DFT results

According to r2SCAN+rVV10, Sr3Mg2Sb4 in C2/m has an energy of formation of -1.01 eV per atom.